Computed values

With HSE06, we obtain for a Be dopant on a Si site adjacent to a Ti dopant on a Si site in 4H-SiC (P6₃mc) (4H polytype, charge -1, spin 1/2, on the hexagonal site of Si and the quasi-cubic site of Si, about C1 symmetry, nucleus: C with 3 Si at 1.86 Å, with the most spin) a smallest-magnitude principal component of the carbon-13 HFC tensor of 20.4 MHz, a ¹³C hyperfine tensor eigenvalue with the second-largest absolute value of 20.4 MHz, a ¹³C hyperfine principal value Azz (largest in magnitude) of 175 MHz and a core spin-polarisation contribution to the ¹³C Fermi contact term of -59.0 MHz.
Calculations on the O–vacancy pair in diamond (C) (charge +1, spin 1/2, about Cs symmetry, nucleus: C with 4 C at 1.53 to 1.55 Å, 2.42 Å from the atom with the most spin, mean of 2 alike, the higher in isotropic coupling's size of 2 such) with HSE06 (remark: may be spin-contaminated) yield a smallest-magnitude principal component of the carbon-13 HFC tensor of 25.7 MHz, a ¹³C hyperfine tensor eigenvalue with the second-largest absolute value of 26.0 MHz, a ¹³C hyperfine principal value Azz (largest in magnitude) of 40.1 MHz and a core spin-polarisation contribution to the ¹³C Fermi contact term of -4.59 MHz.
Calculations on a C dopant on an O site adjacent to a Mg dopant on an Al site in sapphire (Al₂O₃) (charge 0, spin 1/2, about C1 symmetry, nucleus: C with 1 O at 1.57 Å and 3 Al at 1.94 to 2.05 Å, part of the defect and with the most spin) with HSE06 yield a smallest-magnitude principal component of the carbon-13 HFC tensor of -6.68 MHz, a ¹³C hyperfine tensor eigenvalue with the second-largest absolute value of -9.48 MHz, a ¹³C hyperfine principal value Azz (largest in magnitude) of 211 MHz and a core spin-polarisation contribution to the ¹³C Fermi contact term of -82.0 MHz.
Calculations on a C dopant on an O site adjacent to a Ti dopant on a Hf site in baddeleyite-type HfO₂ (charge +1, spin 1/2, on the O site with 3 Hf at a mean 2.08 Å, about C1 symmetry, nucleus: C with 1 O at 1.39 Å, 1 Ti at 1.96 Å and 2 Hf at 2.36 to 2.68 Å, part of the defect and with the most spin) with HSE06 (remark: this charge is never the stable one) yield a smallest-magnitude principal component of the carbon-13 HFC tensor of 3.29 MHz, a ¹³C hyperfine tensor eigenvalue with the second-largest absolute value of 13.9 MHz, a ¹³C hyperfine principal value Azz (largest in magnitude) of 173 MHz and a core spin-polarisation contribution to the ¹³C Fermi contact term of -65.5 MHz.